Computed values

At the PBE0-D3(BJ) level, the gas-phase reaction AuCl(PMe3) → AuCl + PMe3 (remark: this method missed its lab check) shows an enthalpy of bond dissociation at 298 K of 300.0 kJ mol⁻¹ and a ΔS of reaction at T = 298 K and p = 1 bar of 158 J/(mol K).
At the r²SCAN with a full core hole level, an O atom (neighbours Zn at 2.00 Å (which has 5 O), In at 2.03 Å (5 O), In at 2.05 Å (4 O); 2.31 Å from the defect) at an O vacancy (charge +2; the missing O was bonded to 2 In and 2 Zn; nearest metals In at 2.1 Å, Zn at 2.6 Å, Zn at 2.6 Å, In at 2.7 Å and Zn at 3.2 Å) in amorphous In-Zn oxide (In:Zn = 1:3) (1 eV broadening, energy scale calibrated to ZnO's measured peak) (remark: such values missed their lab check; a learned potential made the glass; includes a lasting rearrangement of the glass) shows an onset energy of the oxygen K-edge NEXAFS spectrum at the 0.25 Mb level of 530.90 eV, an E$_{centroid}$ (O K-edge XAS, 528–548 eV) of 538.43 eV, an E$_{peak}$ (O K-edge XAS, peak 1 of 4) of 532.6 eV, an O K-edge absorption peak energy (2nd of 4 peaks) of 535.3 eV, an O K-edge absorption peak energy (3rd of 4 peaks) of 538.6 eV and an O K-edge NEXAFS peak position (4th of 4) of 547.2 eV.
At the HSE06 ΔSCF on r²SCAN+rVV10 geometries level, a Si atom (bonded to H and 3 C) of intact adsorbed SiHMe3 on bare amorphous InGaZnO$_4$ substrate (adsorbed at a surface density of 0.86 × 10¹⁴ per cm²) (remark: not checked against measurements; one small patch, and a learned potential made the glass; at best metastable, as a reacted form is lower) shows a core-level Si 2p3/2 binding-energy shift (relative to Si bonded to H and 3 C in gaseous SiHMe3) of 0.75 eV.
According to ωB97M-V with measured sublimation enthalpies, the reaction RuH2(PF3)4(g) + O3(g) → Ru(s) + 4 PF3(g) + O2(g) + H2O(g) (remark: this method missed its lab check) has a ΔH_298K for the reaction of -2.47 eV.
At the HSE06 (relaxed in HSE06) level, a-InGaZnO (In:Ga:Zn = 1:3:6) with one O atom replaced by F (oxygen site, original nearest neighbors: Ga 1.82 Å, Zn 1.87 Å, Zn 1.94 Å) (remark: a learned potential made the glass; not checked against measurements; one site in one model) shows a (+/-) CTL below the CBM of -0.57 eV.
According to RPBE//rev-vdW-DF2, O atom adsorbed on Rh(111) at an O precoverage of 7.6 nm⁻² (A = 1.57 nm²) (remark: the same calculation in rev-vdW-DF2 missed its lab check on clean surfaces; the search may have missed a lower arrangement of the layer; the clean surface's cell may differ in width) has an adsorption energy relative to that on the clean surface (positive = destabilized) of 0.92 eV.
According to ωB97M-V//PBE0-D3(BJ), the gas-phase reaction CH3CH(CH3)CH(CH3)CH3 → CH3C(CH3)C(CH3)CH3 + H2 (remark: not checked against measurements) has a molar enthalpy of reaction at 298 K of 117.1 kJ mol⁻¹.
At the DFT-PBEsol level, the band of the antisymmetric Si-H stretch of SiH3 bonded to Ge (2 modes per cell) at the reacting site after the step Si2H6(g) → SiH3* + SiH3* (at the two atoms of one dimer (bare Si and bare Ge)) on otherwise hydrogen-saturated 2×1 silicon (001) surface (simulation cell of 2.4 nm²) (remark: not checked against measurements; the product may have lower forms; rough, from few k-points) shows an I$_{IR}$ per cell (in-plane, x + y) of 140 km/mol.
At the ωB97M-V//ωB97X-D3(BJ) level, gaseous GeCl2(dmae) (name: dichloro(2-dimethylaminoethoxo)germanium) (remark: not checked against measurements) shows an adiabatic ionisation energy of 5.84 eV.
According to DFT-r2SCAN, a normal near-interface C-C bond in model 4 of the polar-face SiO$_2$/4H-SiC stack (1.1 Å into the 4H-SiC from interface 1, the Si face, (0001), of 4H-SiC against SiO2, total charge 0, reaction: C-C + HCl → C-Cl + H-C) (remark: one path at one site in one model; not checked against measurements) has an E$_{IS}$ − E(site⁰) − E(HCl, gas) of 0.94 eV and a TS energy referenced to the separated reactants, neutral site and gas-phase HCl of 5.31 eV.
At the ωB97X-D3(BJ) level, gaseous PH2(tBu) (name: (tert-butyl)phosphine) shows a central atom–ligand distance d(P–H) of 1.421 angstrom, a central atom–ligand distance d(P–C) of 1.865 angstrom, a bond angle ∠(C–P–H) of 98 ° and a H-P-H bond angle of 94 °.
According to HSE06-D3(BJ)//r²SCAN+rVV10 with a ωB97M-V cluster correction, the etch step (*O)3SiH + H2O(g) → (*O)3Si(OH) + H2(g) (H2O replacing H) on hydroxylated α-cristobalite SiO$_2$(101) (4.9 OH/nm², single silanols) (in-plane cell area of 1.63 nm²) (remark: not checked against measurements) has an adsorption energy E$_{ads}$ before reaction (negative = exothermic) of -0.71 eV, an overall reaction energy (isolated reactants to isolated products) of -1.09 eV, a ΔE$_{rxn}$ from isolated reactants to adsorbed products (before desorption) of -1.16 eV and an E$_{des}$ of the gaseous product of 0.08 eV.
According to ωB97X-D3(BJ), gaseous Ni(EtCp)H⁺ (doublet, cation of: (ethylcyclopentadienyl)hydridonickel) has a charge on the Ni atom from Hirshfeld population analysis (HPA) of 0.43 e, a Hirshfeld partial charge on the C5H4Et ligand of 0.58 e, a Hirshfeld net atomic charge of the lone H substituent at the central Ni of -0.01 e, a Hirshfeld atomic spin population of nickel of 0.87, a Hirshfeld spin population on the ethylcyclopentadienyl ligand of 0.15 and a Hirshfeld N$_α$ − N$_β$ for the terminal H on the central Ni of -0.02.
At the r²SCAN+rVV10 level, the reaction Al(HCOO)2* + HCOOH(g) → Al(HCOO)3* + H* (on O) at a top Al atom (originally bonded to 3 O) on adsorbate-free amorphous Al$_2$O$_3$ (cell area 1.11 nm²) (remark: not checked against measurements; one patch of a glass that a learned potential made) shows a reaction energy of the ligand uptake step of -1.57 eV.
According to r²SCAN+rVV10, one Ar atom in hydrogenated amorphous silicon carbide (SiC:H) with 42% H (modelled as Si40C44H60) (at one cell's bottleneck, centred 1.6 Å from the nearest atom of the undisturbed glass, closest contact Ar to H 2.02 Å, at the transition state) (remark: the glass is a bond-switching model) has a harmonic vibrational frequency of the guest's highest mode with the glass atoms frozen of 260 1/cm and a harmonic wavenumber ν̃ of the 2nd highest guest mode in a rigid glass matrix of 150 1/cm.
According to HSE06-D3(BJ)//r²SCAN+rVV10 with a CCSD(T) cluster correction, the etch step (*Ge)2(*SiH)GeH + Br(g) → (*Ge)2(*SiH)Ge• + HBr(g) (Br• taking H) on (2×1)-reconstructed Si$_{0.5}$Ge$_{0.5}$(100) surface with each dimer atom terminated by one hydrogen atom (in-plane cell area of 1.22 nm²) (remark: not checked against measurements; one random arrangement of the alloy; without the halogen atom's spin-orbit coupling) has an overall reaction energy (isolated reactants to isolated products) of -0.69 eV and a ΔE$_{rxn}$ from isolated reactants to adsorbed products (before desorption) of -0.88 eV.
At the r²SCAN+rVV10//rev-vdW-DF2 level, BOC(CF$_3$)(CHC(CF$_3$)(O))* on Cu(111) (remark: the same calculation in rev-vdW-DF2 missed its lab check) shows a formation energy with gas-phase BH$_3$, H$_2$O, CH$_4$, HF and H$_2$ molecules as reference of 9.06 eV.
According to PBEsol on HSE06 geometries, an O vacancy (charge +2; 0.3 Å into the amorphous Al2O3 from the interface; nearest its centre are O at 0.2 Å, Al at 1.7 Å and Hf at 2.1 Å) in a stack of amorphous HfO2 on amorphous Al2O3 (remark: atoms' shifts narrowly missed their lab check; one small model of the interface; includes a wider rearrangement of the stack; atoms move off their sites; the defect has rebonded away from its first site) has a defect-induced ΔE$_B$(O 1s) (initial state, one atom 3.3 Å from the defect center, 2nd highest of 3 distinct values there) of 0.16 eV, an initial-state O 1s BE shift due to the defect for the atom with the highest of 3 distinct values 3.3 Å from its center of 1.14 eV, a defect-induced O 1s BE shift without final-state effects (one atom 3.4 Å from the defect center, lower signed value of the 2 site types there) of 0.10 eV, a defect-induced O 1s BE shift without final-state effects (one atom 3.4 Å from the defect center, higher signed value of the 2 site types there) of 0.26 eV and a defect-induced initial-state Al 2p core-level shift for one atom 3.4 Å from the defect center of 0.38 eV.
At the ωB97M-V//ωB97X-D3(BJ) level, gaseous InMe2(O2CH) (name: (formato)dimethylindium) (remark: not checked against measurements) shows an IP_vert of 9.90 eV, an adiabatic ionisation energy of 8.87 eV, an electron affinity (adiabatic, anion rearranged) of 0.34 eV and a vertical detachment energy of the rearranged negative ion of 1.84 eV.
At the DFT-PBEsol level, diffusion of the interstitial N in bulk CsCl-type RhAl (remark: not checked against measurements) shows a migration energy barrier of 0.12 eV.
At the rev-vdW-DF2 level, Co(CH3N(CH3)CH2CHN(CH3)CH3)Cl adsorbed on Co(0001) shows a shortest bond from adsorbate Co to surface Co of 2.20 angstrom, a closest N(ads)–Co(surf) contact of 2.10 angstrom, a closest C(ads)–Co(surf) contact of 2.04 angstrom, a closest H(ads)–Co(surf) contact of 1.82 angstrom, a closest Cl(ads)–Co(surf) contact of 2.35 angstrom and a longest intra-adsorbate C-N bond length of 1.50 angstrom.
According to HSE06 on r²SCAN+rVV10 geometries, an unsupported (100) nanosheet comprising 6 cationic layers of orthorhombic Pbcn-HfO$_2$ (1 adsorbed HF per face per 30 Å² surface unit cell, indices based on a 4.9 × 5.7 × 5.2 Å unit cell) (remark: not checked against measurements; sensitive to the arrangement of H) has a magnitude of the vacuum-level step across the film of 0.01 eV and an ionisation potential shift relative to the clean slab (measured from the bulk valence band maximum, averaged over the two faces) of 0.28 eV.
According to ωB97X-D3(BJ), gaseous Ta((CH3)3CNH)(N(CH3)2)3(OH) has a net dipole moment of 1.81 D.
At the DFT-r2SCAN level, a missing O atom near the interface of noncrystalline Al$_2$O$_3$ with the β-Ga$_2$O$_3$($\bar{2}$01) surface (distance to interface 2 = 5.4 Å, in a-Al$_2$O$_3$, Al coordination number 3) (remark: one site in one model; a metastable level in HSE06; not converged with the cell's size; the same calculation in HSE06 missed its lab check) shows an E(+1/0) − E$_V$(β-Ga$_2$O$_3$) of 2.96 eV.